Simulation summary

orthorhombic ordered K₀.₇₅Na₀.₂₅Cl (No. 65) was studied in evGW0@r2SCAN, where its calculated band gap equals 8.45 eV.

Within HSE06, Nb2C (Pnnm) is found to have a calculated band gap of 0.00 eV. As measured, NbC0.5 (alloy, orthorhombic) has a band gap of 0 eV (a metal, no gap).